At the DFT-r2SCAN level, zirconium titanate (C2/m, monoclinic) shows a lattice constant a of 10.93 Å, a lattice constant b of 3.938 Å, a lattice constant c of 7.739 Å, a density of 4.324 g/cm³, a mean distance to the nearest neighbour of 1.954 Å and a β of the conventional cell of 110.5 °. Measurements on ZrTiO4 (orthorhombic, Pbcn) find a density of 5.15 g/cm³ (theoretical density from unit cell). At the DFT-r2SCAN level, CuZrGe2 (P4/nmm, tetragonal) shows a lattice constant a of 3.787 Å, a lattice constant c of 9.196 Å, a density of 7.558 g/cm³ and a mean distance to the nearest neighbour of 2.601 Å. At the DFT-r2SCAN level, Sc2Ni2O7 (Fd-3m) shows a lattice constant a of 9.473 Å, a density of 4.990 g/cm³ and a mean distance to the nearest neighbour of 1.911 Å. According to DFT-PBEsol, Ni3Fe4Pt (C2, monoclinic) (under uniaxial strain of +3% in the [100] direction) has a lattice constant a of 5.220 Å, a lattice constant b of 10.16 Å, a lattice constant c of 4.353 Å, a density of 10.61 g/cm³, a mean distance to the nearest neighbour of 2.462 Å and a shortest distance from Pt to its first shell of neighbours of 2.541 Å. According to DFT-r2SCAN, SnInCu6 (P-6m2, hexagonal) (+0.75% isotropic strain within the (0001) plane) has a lattice constant a of 5.539 Å, a lattice constant c of 4.252 Å, a density of 9.038 g/cm³, a mean distance to the nearest neighbour of 2.611 Å, a shortest distance from Cu to its first shell of neighbours of 2.570 Å and a longest distance from Cu to its first shell of neighbours of 2.969 Å. At the DFT-r2SCAN level, Ga2Ag2Y (I4/mmm, tetragonal) (at 5 GPa) shows a lattice constant a of 4.189 Å, a lattice constant c of 10.61 Å, a density of 7.926 g/cm³, a mean distance to the nearest neighbour of 2.601 Å, a shortest distance from Ag to its first shell of neighbours of 2.563 Å and a longest distance from Ag to its first shell of neighbours of 2.563 Å. According to DFT-PBEsol, Rh3Co5 (Pmm2) has a lattice constant a of 2.589 Å, a lattice constant b of 8.201 Å, a lattice constant c of 4.414 Å, a density of 10.69 g/cm³ and a mean distance to the nearest neighbour of 2.480 Å. According to DFT-r2SCAN, AlB2As3 (P6_3mc, hexagonal) has a lattice constant a of 3.562 Å, a lattice constant c of 18.14 Å, a density of 4.556 g/cm³ and a mean distance to the nearest neighbour of 2.142 Å.